Computed values

ScHOSe in P2$_1$/m, with the lattice vectors of LuHOSe | EV93 | calculated band gap: 1.70 eV